## amorphous In-Ga oxide (In:Ga = 1:1), O atom (bonded to 2 In and 2 Ga; 3.62 Å from the defect) at interstitial H (charge +1; as a hydroxyl; nearest metals In at 2.5 Å, Ga at 2.5 Å, Ga at 2.7 Å, Ga at 3.1 Å and Ga at 3.1 Å)
r²SCAN results
remark: such values missed their lab check; a learned potential made the glass; includes a lasting rearrangement of the glass
¹⁷O quadrupolar coupling constant C_Q: -2.06 MHz
EFG asymmetry parameter η: 0.64

## monoclinic hafnium oxide, complex of silicon on the hafnium site and silicon on the hafnium site (Si_{Hf}–Si_{Hf}), charge +1, spin 1/2, about C1 symmetry, nucleus: Hf with 7 O at 2.01 to 2.27 Å, 2.27 Å from the atom with the most spin
DD-PBE0 on HSE06 geometries results
atomic spin population (Voronoi partitioning): -0.013 electrons

## chlorine-modified silicon (100) (starting surface: clean, p(2×2) asymmetric dimers, amount added: 8.5 atoms/nm²), recoil ejection of Cl from the surface, T = 0 K, cell area A = 1.18 nm², outward recoil ⊥ surface, outermost Cl bound to 1 surface Si
r²SCAN results
remark: this method missed its lab check on differences between elements' cohesive energies
neutral Cl removal energy at frozen geometry: 4.36 eV

## aqueous-phase Br2 oxidation of the Si(SiH3)(OH)2-SiH3 cluster model of Si at its Si-Si bond, concerted oxidation with 3 additional explicit waters, etchant concentration 1 mol L⁻¹
PBE0-D3(BJ)/SMD//B3LYP-D4 results
remark: this method missed its lab check
effective activation Gibbs energy at 25 °C (maximum rise above the lowest preceding minimum, reactants included): 44.6 kJ mol⁻¹
base-10 logarithm of the per-bond Eyring rate in s⁻¹ at 25 °C and an etchant concentration of 1 mol L⁻¹: 5.0

## gas-phase reaction Cu(nacnac)(CNMe) → Cu(nacnac) + CNMe, CNMe: methyl isocyanide, nacnac: N,N'-dimethyl-2,4-pentanediiminato
a collision-limit estimate on PBE0-D3(BJ) results
remark: not checked against measurements
upper-limit estimate of log10(k∞ / s⁻¹) at T = 200 °C: 1.0

## Cl-precovered Ru(0001) (5.9 Cl per nm²) with adsorbed CH2CH2OH, supercell area of 1.02 nm²
rev-vdW-DF2 results
remark: this method missed its lab check on clean surfaces
formation energy E_f with respect to gaseous CH4, H2O and H2: 1.33 eV
ΔΔE_ads vs. clean surface (positive = weaker binding): 0.14 eV

## amorphous 3:1:1 indium-gallium-zinc oxide, O atom (bonded to 2 In and 1 Zn; 2.61 Å from the defect) at an O vacancy holding two H (charge 0; as two H on metals; the missing O was bonded to 2 In and 1 Ga; nearest metals In at 1.8 Å, Ga at 2.0 Å, In at 2.9 Å, Zn at 3.1 Å and In at 3.3 Å)
HSE06 on r2SCAN geometries results
remark: such values missed their lab check; a learned potential made the glass; includes a lasting rearrangement of the glass
¹⁷O quadrupolar coupling constant C_Q: 3.59 MHz

## Al single adatom on one-layer WS2, 1.5% biaxial stretch
transition-state theory on PBEsol with r2SCAN+rVV10's prefactor results
remark: the same calculation in r2SCAN+rVV10 missed its lab check on barriers
jump rate per path along the easiest diffusion direction at 25 °C: 2.7e+09 s⁻¹
jump rate per path along the easiest diffusion direction at 100 °C: 1.3e+10 s⁻¹
jump rate per path along the easiest diffusion direction at 250 °C: 7.8e+10 s⁻¹
jump rate per path along the easiest diffusion direction at 400 °C: 2.1e+11 s⁻¹

## insertion reaction AlCl3 + GeH2 → Al(GeH2Cl)Cl2 in the gas phase
PBE0-D3(BJ)//ωB97X-D3(BJ) results
remark: the same calculation in ωB97M-V missed its lab check on activation energies
relative enthalpy ΔH of the singlet TS in step 2 of 2 at 298 K (separated reactants as zero): -120.4 kJ mol⁻¹

## oxygen vacancy with incorporated hydrogen near the interface between amorphous HfO2 and the amorphous SiO2 beneath it, 0.8 Å into the a-SiO2 from interface 1
TASK results
remark: one site in one model; the passivant doesn't stay bonded at the defect; the same calculation in HSE06 missed its lab check
+3/+1 CTL referenced to the VBM of amorphous HfO2: 1.07 eV

## splitting of surface-bound MoP(PF3) into surface-bound Mo(PF3) and one phosphorus adatom on the (001) face of beta-Mo2N terminated by molybdenum and nitrogen
rev-vdW-DF2 results
remark: the saddle has no imaginary mode on a rigid slab; the barrier may be too low, as DFT didn't follow the whole path
Mo–P distance in the transition state, breaking bond: 3.30 angstrom
Q_ads^TS (Bader, net): -0.87 e
ZPE difference between transition state and initial state: 0.00 eV

## decomposition of *SiBr2N(CH3)2 to *N(CH3)2 and *SiBr2 over ScSi(010) terminated by both Sc and Si (lattice constants c < a < b)
harmonic transition-state theory on RPBE//rev-vdW-DF2 results
remark: only an estimate, as no saddle converged; further bonds break past the saddle
log10 kf(200 °C) in s⁻¹: 7.5
log10 kf(300 °C) in s⁻¹: 8.5
log10 kf(400 °C) in s⁻¹: 9.2
log10 of the reverse rate constant in s⁻¹ at 300 °C, per site at unit coverages: 0.7